Computed values

The reaction SiH2Cl2(g) → SiH2Cl* + Cl* (dissociative adsorption; SiH2Cl goes to the Ge rest atom and Cl to the Ge adatom) at an adatom and the nearest rest atom (bare Ge and bare Ge) on clean Ge(111)-2×2 with adatoms (1.66 nm² cell) was studied in transition-state theory on HSE06-D3(BJ)//r2SCAN+rVV10 (remark: r2SCAN+rVV10 missed its lab check on barriers), where its log10 r (r in s⁻¹ per free site), from the gas phase at 1 Torr and 300 °C equals 1.4, its log10 r (r in s⁻¹ per free site), from the gas phase at 1 Torr and 400 °C equals 1.3, its log10 r (r in s⁻¹ per free site), from the gas phase at 1 Torr and 500 °C equals 1.3, its base-10 logarithm of the rate constant (s⁻¹) at 300 °C, with the adsorbed state as the initial state equals 7.5, its base-10 logarithm of the rate constant (s⁻¹) at 400 °C, with the adsorbed state as the initial state equals 8.1 and its base-10 logarithm of the rate constant (s⁻¹) at 500 °C, with the adsorbed state as the initial state equals 8.5.